| formula | symmetry | system | method | calculated energy band gap [eV] |
|---|---|---|---|---|
| ClFLi2 | P4/mmm | [100] axis strained by +3%, remaining dimensions unchanged | HSE06@PBE | 7.83 |
| O6PbSrTiZr | Pmm2 | +3% [001] uniaxial strain | HSE | 3.72 |
| Al4As5Ga2P | Cm | - | r²SCAN | 1.50 |
| CoMnNi2 | Pmmm | -3% [100] uniaxial strain | GGA-PBEsol | 0.00 |